Computed values

Formula & Symmetry & System & Functional & Lowest plasmon resonance energy (max-conductivity or avg. polarization) [eV] \\
\hline
Li3Pd2Bi2 & R3m & wavelength: 633, thickness: 10 & PBEsol, for the best-conducting or the mean polarisation & 2.33 \\